First-principles data

| Compound | Symmetry | System | Functional | Remark | Result |
|---|---|---|---|---|---|
| Cl1 Cr2 F2 I5 Tl4 | C2/m, monoclinic | - | DFT (PBEsol) | - | atomic volume 28.5 Å3/atom |
| Cl1 F3 Pd1 Rb2(110) slab | Amm2, orthorhombic | 7.1-Å-thick slab | DFT (r2SCAN) | - | surface energy 0.25 J/m² |
| Ga3 Ti5 | C2/c, monoclinic | neutral vacant Ti site (Va_Ti) (6-fold site), supercell of 32 atoms | DFT (PBEsol) | doubtful: it relaxed to a cell whose proportions differ from the given one's by over 8% | D(E) averaged from about 0.4 eV below to about 0.4 eV above EF 1.119 states/eV per atom; DOS spin polarization near EF -3.28 %; total spin moment ms of the cell 6.905 μB; largest on-site spin moment 0.480 μB |
| Ti2Ru4PtAl3 | R3m | neutral Pt-on-Ru antisite (site 2 of 4), 30-atom cell | DFT (PBEsol) | - | D(E) averaged from about 0.4 eV below to about 0.4 eV above EF 0.242 states/eV per atom |
| monoclinic aluminum niobate | C2/m, monoclinic | - | mBJ | - | calculated bandgap 4.36 eV |
| TiAsS4 | P2/m | sheet, 2 layers | r²SCAN+D3(BJ) | - | cleavage energy 0.37 J/m² |
| Ca2 Pd3 Sb2(100) slab | C2/m, monoclinic | 5.0-Å-thick slab | DFT (r2SCAN) | - | surface energy 0.79 J/m² |
| Mo5 Ta1 V4(101) slab | P4/mmm, tetragonal | 9.0-Å-thick slab | DFT (r2SCAN) | - | D(E) averaged from about 0.2 eV below to about 0.2 eV above EF 0.858 states/eV per atom |
| CuPS3 | P42/mnm | Si substituting for P, 1 in 8 | DFT (r2SCAN) | - | substitution energy -1.12 eV |
| H1 La1 O1(11-20) slab | R-3m, rhombohedral | 10.0-Å-thick slab | DFT (PBEsol) | - | valence band maximum below the vacuum level 3.90 eV |
| HfV8W3 | P3m1 | - | PET-OMat-S (machine-learned potential) | - | heat of formation -0.04 eV atom⁻¹ |
| Al1 Na2 Sc1 Se3 Te1 | C2/m, monoclinic | - | vdW-DF2 | - | electron band mass 0.38 m_e |
| Cu1 Ni1 Ti1 Zn1 | F-43m, cubic | Cu-site Cd (Cd_Cu), substitution level 1/8 | DFT (PBEsol) | - | substitution energy 0.89 eV |
| HgSb2S2Cl2 | C2/m | - | DFT (r2SCAN) | - | harmonic average of the effective mass of holes over crystal directions 0.480 m_e; VRH shear modulus G 6.55 GPa; Young's modulus (Voigt–Reuss–Hill average) 16.95 GPa; highest phonon frequency at q = 0 for the cell used in the calculation 312.1 cm⁻¹; Poisson's ratio (Voigt–Reuss–Hill average) 0.294; longitudinal sound speed in the polycrystalline material 2.156 km s⁻¹ |
| Ag1 Sr1 Te3 V1 | P21/m, monoclinic | - | DFT (LDA) | doubtful: it includes the strain energy of another functional's geometry | heat of formation -0.60 eV atom⁻¹ |
| CoPdPt2Cu10 | Pm | - | hybrid DFT (HSE06) | doubtful: it includes the strain energy of another functional's geometry | heat of formation -0.08 eV atom⁻¹ |